Strontium replacing bismuth in rhombohedral bismuth selenide (space group R-3m) was studied in HSE06 + a hydrogenic model with r2SCAN's band mass (remark: spin-orbit coupling matters here, and is left out; this method missed its lab check), where its (0/-) charge transition level above the VBM equals 0.00 eV and its (0/-) charge transition level below the CBM equals 0.84 eV.